Simulation summary

| crystal | system | functional | remark | lg(k_des/s⁻¹) at T = 200 °C | lg(k_des/s⁻¹) at T = 300 °C | lg(k_des/s⁻¹) at T = 400 °C |
|---|---|---|---|---|---|---|
| C2H2 adsorbed on Si-terminated t-MoSi2(112) | - | detailed balance with unit sticking on rev-vdW-DF2 | this method missed its lab check on binding energies | -6.7 | -2.5 | 0.4 |
| Ru(chd)(CO)3 adsorbed on Ru(10-11) | chd: 1,3-cyclohexadiene | detailed balance with unit sticking on r2SCAN+rVV10//rev-vdW-DF2 | the same calculation in rev-vdW-DF2 missed its lab check on binding energies; some starts fell apart, so it may be short-lived | -36.5 | -26.7 | -19.8 |
| HF adspecies on the Si termination of CoSi2(111) | - | detailed balance with unit sticking on RPBE//rev-vdW-DF2 | the same calculation in rev-vdW-DF2 missed its lab check on binding energies | 13.2 | 13.2 | 13.3 |
| MoOI adsorbate on Mo(110) | - | detailed balance with unit sticking on rev-vdW-DF2 | this method missed its lab check on binding energies | -50.2 | -38.2 | -29.8 |
| IrF3 adsorbed on Ir(211) | - | detailed balance with unit sticking on r2SCAN+rVV10//rev-vdW-DF2 | the same calculation in rev-vdW-DF2 missed its lab check on binding energies; some starts fell apart, so it may be short-lived | -33.1 | -24.2 | -18.0 |
| CH3CCH adsorbate on Rh(111) | - | detailed balance with unit sticking on RPBE//rev-vdW-DF2 | the same calculation in rev-vdW-DF2 missed its lab check on binding energies | -2.0 | 1.4 | 3.7 |